DFT results

| Compound | Symmetry | Case | Theory | Remark | Result |
|---|---|---|---|---|---|
| NbTa2W5 | I4/mmm | - | r²SCAN | - | volume 17 Å³/atom |
| CaRhP | I41md | (110) surface, 10.2 Å film | r2SCAN+SOC | doubtful: it includes the strain energy of another functional's geometry | specific surface energy 1.1 J/m2 |
| (100)-oriented CoCu5Pt4 surface | P-1 | 8.5 Å thin film | HSE | doubtful: it includes the strain energy of another functional's geometry | specific surface energy 1.8 J/m2 |
| (10-10)-oriented Cd2MgSe3 surface | P-3m1 | 10.3 Å thin film | TASK | - | IP 5.0 eV |
| Mg2Cd2ZnS5 | Imm2 | - | r²SCAN | - | conduction-band effective mass 0.22 mₑ |
| Ac2BrH2P | P-3m1 | substitutional Te on the Br site (Te_Br), sublattice concentration 1/4 | HSE | - | calculated largest energy gap near the Fermi level 2.185 eV; calculated energy of the lowest unoccupied state relative to the highest occupied state 0.000 eV |
| (111)-oriented Br6Cs2W surface | Fm-3m | 12.2 Å thin film | rVV10 | - | calculated bandgap 0.0 eV |
| Ge5Sn2 | P1 | - | r²SCAN | - | lattice parameter along the a axis 4.199 Å; lattice constant b 9.390 Å; lattice constant c 10.28 Å |